crystal; symmetry; case; theory; remark; result
an In dangling bond (backed by two P and one O) near the interface of HfO2 on In-terminated InP(001); -; 0.9 Å into the InP from interface 2, the lower cation-terminated (001) face of InP against HfO2, total charge 0, reaction: In• + H2 → In-H + H; RPBE; "one path at one site in one model; the released atom ends up bonded, not free; not checked against measurements"; "ΔETS vs. DB⁰ + H2(g) 2.10 eV; energy of the reaction-path end point relative to the neutral dangling bond and H2 at infinite separation 1.71 eV; reaction energy from isolated reactants to isolated products 2.34 eV"
(001)-oriented silicon with a chemisorbed chlorine adlayer (2×1 reconstruction); -; "reaction AsH3(g) + Cl* → AsH2* + HCl(g) (exchange with a surface group; the two bonds swap partners) at a surface Ge atom next to Si, in-plane supercell area of 2.36 nm²"; rev-vdW-DF2//r²SCAN+rVV10; "not checked against measurements; includes a rearrangement after desorption"; energy cost of releasing the product molecule from the surface into the gas phase -0.17 eV
amorphous InGaZnO4 (cooled at 270 K/ps); -; "Zn atom (bonded to 5 O; to 6 O without the defect; 3.58 Å from the defect) at an O vacancy (charge +2; the missing O was bonded to 3 In and 1 Zn; nearest metals In at 1.8 Å, Zn at 2.2 Å, In at 2.4 Å, In at 2.6 Å and Zn at 3.3 Å)"; DFT (r2SCAN); "such values missed their lab check; a learned potential made the glass; includes a lasting rearrangement of the glass"; "zinc-67 quadrupolar coupling C_Q -16.9 MHz; asymmetry parameter η of the electric field gradient tensor 0.81"
clean C54-TiSi2(001); -; Cl atom (bonded to Si) of intact adsorbed SiHCl3, areal coverage of 0.64 per square nanometer; r²SCAN ΔSCF on r²SCAN+rVV10 geometries; "not checked against measurements; the thin slab distorts; the surface is metastable, as it has a lower form; at best metastable, as a reacted form is lower"; ΔBE_initial(Cl 2p3/2) vs. Cl bonded to Si in SiHCl3(g), with Φ of the adsorbate-free surface added 0.52 eV
gas-phase reaction [InH2(OMe)]2 → 2 InH2(OMe); -; -; PBE0-D3(BJ); not checked against measurements; "dissociation enthalpy (T = 298 K) 196.6 kJ mol⁻¹; reaction entropy at 298 K and 1 bar 184 J/(mol K)"
hexagonal Ti2AlN; P63/mmc; Co interstitial migration; RPBE on r²SCAN geometries; not checked against measurements; "activation energy for migration within the (001) plane 0.37 eV; upper limit on the migration energy for diffusion in all three dimensions 4.94 eV; solution energy at the highest saddle point, relative to bulk Co 1.62 eV"
orthorhombic YNiGa; Pnma; geometry optimized at the r²SCAN level, axis convention b < a < c; HSE06 + Boltzmann transport with a constant relaxation time; "the same calculation in r2SCAN missed its lab check on Hall coefficients for a constant mean free path; a component's sign depends on the scattering that is assumed"; "low-field Hall coefficient R0 for H ∥ a at T = 295 K -0.397 ×10⁻¹⁰ m³/C; ordinary RH at 295 K (H ∥ b, low-field limit, negative if electron-like) -6.31 ×10⁻¹⁰ m³/C; low-field ordinary Hall coefficient RH at 295 K for B ∥ c 0.628 ×10⁻¹⁰ m³/C; ordinary RH at 295 K (low-field limit, directional average, negative if electron-like) -2.03 ×10⁻¹⁰ m³/C"
detachment of the C(CHCH3)CHCHCHCHCH ring from Ru(cyclo[C(CHCH3)CHCHCHCHCH])* on Ru(0001), with both the ring and Ru remaining adsorbed; -; -; r²SCAN+rVV10//rev-vdW-DF2; the same calculation in rev-vdW-DF2 missed its lab check; activation barrier relative to the adsorbed reactant 0.42 eV
a 4-atom Au cluster on bare TiN(111), ending in Ti; -; lowest form found, unreacted with the surface; RPBE; "the same calculation in r2SCAN+rVV10 missed its lab check; the program warned about an electronic state; the slab's magnetism may be an artefact"; "energy gain per atom on clustering of isolated adatoms (positive if clustering is favourable) -0.01 eV; energy cost of splitting off one atom as an isolated adatom 0.05 eV"
Y3AlC; Pm-3m; r2SCAN structure; r²SCAN with spin–orbit coupling + Boltzmann transport with a constant mean free path; "not checked against measurements; its Fermi surface is small, so slight doping could change this greatly"; "orbital MR (B ⊥ I, Bλ = 100 T nm, three-axis average) 6.7 %; orbital MR (B ⊥ I, Bλ = 1000 T nm, three-axis average) 200 %; longitudinal orbital MR (three-axis average, field × mean free path = 100 T nm) 1.3 %; longitudinal orbital MR (three-axis average, field × mean free path = 1000 T nm) 10 %"
gas-phase bond fission of GeBrI2 yielding GeBrI + I; -; -; PBE0-D3(BJ)//ωB97X-D3(BJ); not checked against measurements; ΔE_diss(0 K) 1.13 eV
interstitial C at the NiAl(110)/Ru(0001) coincidence interface; -; 1 solute per 0.93 nm², 8:15 surface unit cell match, twist angle 30°, Ru strain -0.2% and -2.2%; DFT (PBEsol); "the same calculation in r2SCAN missed its lab check; an idealized interface, with no sites tried inside the Ru; the conductor would break within itself first"; Rice-Wang change in work of separation per solute atom, solute on the Ru fracture surface (negative if embrittling) -0.34 eV